First-principles data

When Te hopping along Si²⁺-Si³⁺-O at a Si(001)/SiO2 interface, model B (entry 15: Si-Si 2.32 Å, Si-O-Si 138°) at -1.5% strain with charge +1 is calculated with PET-MAD (a learned potential), the hop reaction energy (EFS − EIS) is 1.42 eV and the migration energy is 3.55 eV.

When the O–Si(IV)–O migration step for platinum at the model G interface between Si(110) and SiO2 (around site 36, Si–O–Si angles of 151° and 154°) with -0.1% applied strain is calculated with PET-MAD (a learned potential), the hop reaction energy (EFS − EIS) is 1.21 eV and the migration energy is 1.27 eV.

We ran HSE06 (VASP, on relaxed structures) on the O jump through the O-Si(IV)-O unit at site 60 (Si-O-Si bond angles 130° and 148°) in model G of amorphous SiO2 subjected to a strain of +3.0% and found that its hop reaction energy (EFS − EIS) is -1.43 eV and its migration energy is 1.74 eV.

We ran r²SCAN (VASP, on a learned potential's structure) on the SiO2/Si(111) interface (structure A) with P moving from O via Si⁴⁺ to O-site CH2 (around site 37, Si-O-Si bridge angles 159° and 132°) and found that its hop reaction energy (EFS − EIS) is 0.212 eV and its migration energy is 3.40 eV.

When the H hop via Si(0)–Si(II)–CH2 (CH2 substituting for O) in Si(110)/SiO2 interface model H (entry 20, Si–Si = 2.40 Å, Si–O–Si = 129°) at a strain of +3.0% is calculated with r²SCAN (CP2K, on a learned potential's structure), the hop reaction energy (EFS − EIS) is 0.703 eV and the migration energy is 1.81 eV.

We ran PET-MAD (a learned potential) on B hopping along Si³⁺-O-Ga(for Si⁴⁺) at a rough Si(001)/SiO2 interface (across 28: Si-O-Si 163°) at +4.4% strain and found that its hop reaction energy (EFS − EIS) is 0.0103 eV and its migration energy is 1.18 eV.

When the O–Si⁴⁺–O migration pathway for P around site 79 of amorphous SiO2 sample A (Si–O–Si angles of 137° and 138°) is calculated with PET-MAD (a learned potential), the hop reaction energy (EFS − EIS) is 0.047 eV and the migration energy is 1.56 eV.

We ran PET-MAD (a learned potential, repeats: 2x2x1) on S hopping along O-Si⁴⁺-CH2(for O) in amorphous SiO2 with an oxygen vacancy (around 128: Si-O-Si 166° and 131°) and found that its hop reaction energy (EFS − EIS) is -2.06 eV and its migration energy is 1.97 eV.

We ran PET-MAD (a learned potential) on P migration along Si⁰–C–O (C replacing Si³⁺) at the Si(110)/SiO2 interface under -2.0% strain (model A, entry 19, Si–Si bond length 2.37 Å, Si–O–Si bond angle 139°) and found that its hop reaction energy (EFS − EIS) is -0.00720 eV and its migration energy is 0.564 eV.

When the sulfur migration pathway from O via Si⁴⁺ to O-site S around site 144 in amorphous SiO2 (model A, Si–O–Si angles of 174° and 131°) is calculated with HSE06 (VASP, on relaxed structures), the hop reaction energy (EFS − EIS) is -2.36 eV and the migration energy is 0.111 eV.

When the fluorine diffusion step in a-SiO2 (path O–Si⁴⁺–O, model E, site 31, θ(Si–O–Si) = 120° and 120°) in the -1 charge state is calculated with HSE06 (VASP, on a learned potential's structure), the hop reaction energy (EFS − EIS) is -0.331 eV and the migration energy is 2.04 eV.

We ran PET-MAD (a learned potential) on B migration along O-Si⁴⁺-O in amorphous SiO2 under +8.0% strain (model B, around site 6, Si-O-Si angles 120° and 153°) and found that its hop reaction energy (EFS − EIS) is 0.811 eV and its migration energy is 1.92 eV.

When N migration along the CH2–Si⁴⁺–O path (CH2 replacing O) at the Si(110)/SiO2 interface under -1.2% strain (model A, around site 19, Si–O–Si angles of 139° and 147°) is calculated with PET-MAD (a learned potential), the hop reaction energy (EFS − EIS) is 2.66 eV and the migration energy is 3.90 eV.

When beryllium diffusion via the O–Si⁴⁺–O path around site 9 (∠Si–O–Si = 137° and 151°) in model B of the +5.0%-strained Si(001)/SiO2 interface is calculated with hybrid DFT (HSE06), the hop reaction energy (EFS − EIS) is -0.743 eV and the migration energy is 1.47 eV.

When O migration along the Sn–Si²⁺–CH2 path at the Si(001)/SiO2 interface, with Sn replacing Si⁰ and CH2 replacing a host O atom (model A, entry 8, Si–Si bond length 2.39 Å, Si–O–Si angle 136°) is calculated with PET-MAD (a learned potential), the hop reaction energy (EFS − EIS) is 1.45 eV and the migration energy is 2.66 eV.

When B migration along Si²⁺–O–Ge (Ge replacing Si⁴⁺) at the Si(001)/SiO2 interface under -1.2% strain (model B, across 21, ∠Si–O–Si = 150°) is calculated with hybrid DFT (HSE06), the hop reaction energy (EFS − EIS) is -0.416 eV and the migration energy is 0 eV.